| Compound | System | Functional | Remark | Result |
|---|---|---|---|---|
| reaction Ir(Cp)* + O* → Ir(cyclo[CCHCHCHCH])* + OH* on Ir(211) | - | RPBE//rev-vdW-DF2 | this method puts whole depositions too far uphill | ΔE_rxn (species adsorbed separately) 0.31 eV |
| gas-phase dissociative ionization e⁻ + YH(NHMe)2 → Y(NHMe)2 + H⁺ + 2 e⁻ | - | ωB97M-V//ωB97X-D3(BJ) | not checked against measurements | thermochemical onset at 0 K 16.59 eV |
| melt-quenched amorphous InGaZnO4 (quench rate 3 K/ps) | interstitial H (charge 0; as H on metal; nearest metals Zn at 1.8 Å, Ga at 2.1 Å, Ga at 2.4 Å, Ga at 2.6 Å and Ga at 3.3 Å) | HSE06 on r2SCAN geometries | not checked against measurements; a learned potential made the glass; the structure isn't a minimum in HSE06; this form is never the stable one in HSE06 | rms width of the whole ESR spectrum from In, Ga and H hyperfine coupling 19.2 mT; root-mean-square width of the entire electron spin resonance spectrum arising from indium, gallium and hydrogen hyperfine interactions (neglecting the nucleus that broadens it most) 5.2 mT; effective fraction of the ~170-atom cell over which the spin is delocalised (participation ratio) 0.032 |
| (101) surface of α-cristobalite SiO2 with a single-silanol density of 4.9 nm⁻² | C atom (in C9H17HfN2O3; bonded to H and 2 C; C-C 1.34 to 1.49 Å) of the adsorbed product of the step O-Hf(C5H5)(NMe2)2* + O3 → O-Hf(NMe2)2(C5H5O3)* (earlier: HfCp(NMe2)3 binds at O-H and loses NMe2 as HNMe2), coverage 0.61 per nm² | r2SCAN ΔSCF on r2SCAN+rVV10 geometries | its lab check passed, but had no case like this; the product may have lower forms | C 1s core-level binding energy (CLBE, from the surface's pre-adsorption vacuum level, aligned to one measured peak) 289.29 eV |